Computed values

Crystal & Space group & System & Method & Remark & Result \\
\hline
rhombohedral Al4C3 & R-3m & neutral Al vacancy (site 2 of 2), 28-atom cell & PBE+D3 & doubtful & total spin magnetic moment of the cell 0.296 μB; largest local spin magnetic moment μ_spin 0.184 μB \\
SnSi5C6 & P3m1, No. 156 & phosphorus atom occupying a silicon lattice site (PSi) (site 5 of 5), 1/15 substitution & RPBE & doubtful & total spin magnetic moment of the cell 0.241 μB; largest local spin magnetic moment μ_spin 0.034 μB \\
ordered Sc0.5Al0.5N & P3m1, No. 156 & carbon atom occupying a nitrogen lattice site (CN) (site 2 of 6), 1/18 substitution & DFT (r2SCAN) & - & total spin magnetic moment of the cell 1 μB; largest local spin magnetic moment μ_spin 0.376 μB \\
ordered PtS0.25Se1.75 & - & iron atom occupying a platinum lattice site (FePt) (site 1 of 3) in a sheet, 1/8 substitution & DFT (PBE) & - & total spin magnetic moment of the cell 2 μB; largest local spin magnetic moment μ_spin 1.845 μB \\
CrO3 & Ama2, No. 40 & neutral oxygen vacancy defect (VO) (site 3 of 3), 32-site supercell & r2SCAN+rVV10 & - & total spin magnetic moment of the cell 2 μB \\
K3TaO8 & I-42m & Ti substituting for Ta, 1 in 4 & DFT (r2SCAN) & - & total spin magnetic moment of the cell 1 μB; largest local spin magnetic moment μ_spin 0.111 μB \\
SnSb2Te4 & - & neutral antisite antimony on the tin sublattice (SbSn) in a sheet, 28-site supercell & vdW-DF & doubtful & total spin magnetic moment of the cell 0.498 μB; largest local spin magnetic moment μ_spin 0.104 μB \\
Mg2OsH6 & Fm-3m, No. 225 & scandium atom occupying a magnesium lattice site (ScMg), 1/8 substitution & vdW-DF-C09 & doubtful & total spin magnetic moment of the cell 0.333 μB; largest local spin magnetic moment μ_spin 0.102 μB \\